Calculated properties

Crystal	Space group	System	Method	Remark	Result
ferroelectric orthorhombic hafnium(IV) oxide	-	substitutional N impurity at the O site paired with H in an interstitial position, charge +1, spin 1/2, on the O site with 3 Hf at a mean 2.10 Å, about C1 symmetry, nucleus: Hf with 6 O at 2.05 to 2.20 Å, 1 N at 2.13 Å and 1 H at 2.56 Å, 2.13 Å from the atom with the most spin	HSE	this charge is never the stable one; the electron may be partly the host's own	Voronoi spin population of the atom -0.006 electrons; s-orbital spin population in the atom's PAW sphere -0.001 electrons; Nd↑ − Nd↓ in the atom's PAW sphere -0.005 electrons
4H-SiC	P63mc	Cl on C's site next to vanadium (V, which isn't a vacancy) on Si's site, 4H polytype, charge -1, spin 3/2, on the hexagonal site of C and the hexagonal site of Si, about Cs symmetry, nucleus: Si with 4 C at 1.85 to 1.90 Å, 2.78 Å from the atom with the most spin, mean of 2 alike	HSE	-	Voronoi spin population of the atom 0.065 electrons; s-orbital spin population in the atom's PAW sphere 0.003 electrons; p-projected spin magnetization within the atom's PAW sphere 0.007 electrons; Nd↑ − Nd↓ in the atom's PAW sphere 0.013 electrons
hexagonal lanthanum sesquioxide	P-3m1, no. 164	substitutional Hf impurity at the La site paired with interstitial O, charge 0, spin 1/2, about Cs symmetry, nucleus: La with 7 O at 2.37 to 2.72 Å, 2.42 Å from the atom with the most spin	DD-PBE0 on HSE06 geometries	this charge is never the stable one	Voronoi spin population of the atom 0.015 electrons
monoclinic zirconium(IV) oxide	P2_1/c, no. 14	substitutional Cl impurity at the O site paired with a substitutional Y impurity at the Zr site, charge -1, spin 1/2, on the O site with 3 Zr at a mean 2.09 Å, about C1 symmetry, nucleus: Y with 6 O at 2.16 to 2.35 Å and 1 Cl at 2.67 Å, part of the defect, 3.65 Å from the atom with the most spin	r2SCAN on HSE06 geometries	-	Voronoi spin population of the atom 0.002 electrons
diamond cubic elemental silicon	Fd-3m, no. 227	substitutional Bi paired with interstitial Si, charge 0, spin 1/2, about Cs symmetry, nucleus: Si with 4 Si at 2.32 to 2.37 Å, 5.11 Å from the atom with the most spin, mean of 2 alike	r2SCAN on HSE06 geometries	-	Voronoi spin population of the atom 0.028 electrons